Computed values

PBEsol run on InGaSeTe(100) surface (C2), 12.7 Å thin film (remark: doubtful: it includes the strain energy of another functional's geometry) finished: E_surf = 0.14 J m-2
HSE06 run on Al₃As₂Sb(100) surface (I4̄m2), 6.3 Å thin film finished: ionisation energy = 5.40 eV
PBE run on HfZrW₃Ti₃Si₈ (Pmm2) finished: formation energy from the elements = -0.31 eV/atom
revPBE run on rutile VO2 (P42/mnm), (001) surface, 8.2 Å film (remark: doubtful: it includes the strain energy of another functional's geometry) finished: E_surf = 0.71 J m-2
PBE+D3(BJ) run on TaSn₂S₅Se (P3m1), substitutional Br impurity at the S site (Br_{S}) (site 4 of 5), 1/20 substitution finished: energy of substitution = -0.12 eV
HSE06@PBE run on MgCdSSe (P3m1), (11-20) surface, 4.2 Å film finished: E_vac − E_CBM = 3.32 eV
PBE run on CdNiSe₂(112̄0) surface (R3m), 4.1 Å thin film finished: N(E) within ~0.2 eV of EF = 0.727 states/eV per atom, spin polarization near EF = 21.59 %, maximum spin magnetic moment on a single atom = 0.447 Bohr magnetons
PBE run on YSc₂N₃ (P3̄m1), substitutional Hf impurity at the Sc site (Hf_{Sc}), 1/8 substitution finished: N(E) within ~0.4 eV of EF = 0.082 states/eV per atom
PBE+D3 run on Ga₃AlN₂P₂ (Cm), substitutional O impurity at the N site (O_{N}) (next to 4 Ga), 1/8 substitution finished: computed maximum gap around the Fermi energy = 0.277 eV, computed HOMO-LUMO energy gap ΔEHL = 0.000 eV
PBE run on ZrO2 (P42/nmc), (101) surface, 5.9 Å film finished: computed smallest direct gap = 3.993 eV [lab value: ZrO2 (tetragonal, P42/nmc): smallest direct gap 5.87 eV (film, nanostructure, 5 nm layers in Al2O3 nanolaminate, Al2O3 absorption subtracted, optical transmission and reflection)]
r2SCAN run on TiSn₃O₈ (C222), neutral O monovacancy (V_{O}) (site 2 of 3), 36-atom simulation cell, with respect to the elemental phases (remark: doubtful: it includes the strain energy of another functional's geometry) finished: energy of formation = 4.38 eV
PBE+D3(BJ) run on AuCu₂(112̄0) surface (P3̄m1), 5.4 Å thin film (remark: doubtful: it includes the strain energy of another functional's geometry) finished: E_surf = 1.90 J m-2
PBE run on zinc-blende Si₀.₅Ge₀.₅ finished: B0 = 74 GPa
PET-MAD-S 1.6 (machine-learned potential) run on MgCdHgZnS₄ (P3) finished: volume = 23.4 Å^3/atom
PBEsol run on Sc₂InN₃ (P3̄m1) finished: cell length a = 3.216 Å, lattice parameter c = 15.53 Å
r2SCAN run on HfZr₂TiSO₇ (C2) (remark: doubtful) finished: electron effective mass m* = 1.10 m₀